DFT results

ZrTaSiGe3 in Pmm2, No. 25, superlattice with a 1 + 1 repeat; HSE06; formation energy: -0.31 eV per atom
LiCu3 in I4/mmm, No. 139; PBEsol; formation energy: -0.01 eV per atom
AuCu3 in I4/mmm, No. 139; PBEsol+D3(BJ) (remark: doubtful: it includes the strain energy of another functional's geometry); formation energy: -0.01 eV per atom; vs experiment: AuCu3 (phase not stated): formation enthalpy = -27.5 kJ/mol (298 K)
Rb2MnBr4 in I4/mmm; PBEsol (remark: not the ground state); formation energy: -1.45 eV per atom
Hf2AuAl in I4/mmm; SOGGA; formation energy: -0.44 eV per atom
Co2CuAl3 in Cmmm; SevenNet-0 (machine-learned potential); formation energy: -0.51 eV per atom
MoP2 in Cmc21, No. 36; OFR2 (remark: doubtful: it includes the strain energy of another functional's geometry); formation energy: -0.55 eV per atom
NiSiGe in P4/nmm, No. 129, superlattice with a 1 + 1 repeat; HSE06; formation energy: -0.24 eV per atom
Cr4In in I4/m, No. 87; PBEsol (remark: not the ground state; doubtful); formation energy: 0.26 eV per atom
Cu3Au-type TiPt3; r2SCAN; formation energy: -0.92 eV per atom
ordered Hf0.5Zr0.5RhPdAg in Pmmm, No. 47, superlattice with a 2 + 2 repeat; r2SCAN; formation energy: -0.61 eV per atom
ordered Ta0.5Nb0.5VCr in Imm2, No. 44, superlattice with a 1 + 1 repeat; revTPSS (remark: doubtful: it includes the strain energy of another functional's geometry); formation energy: -0.12 eV per atom
AlGaS2Te in Pmm2, No. 25, superlattice with a 2 + 2 repeat; r2SCAN; formation energy: -0.87 eV per atom
Sc4AuCu2Cd in R-3m, No. 166; r2SCAN+D3(BJ); formation energy: -0.43 eV per atom
ordered Cd0.5Hg0.5AsP in C2, No. 5, superlattice with a 1 + 1 repeat; r2SCAN; formation energy: -0.04 eV per atom
Mo4Co2CuNi in Pmm2, No. 25, superlattice with a 2 + 2 repeat; PBEsol; formation energy: 0.05 eV per atom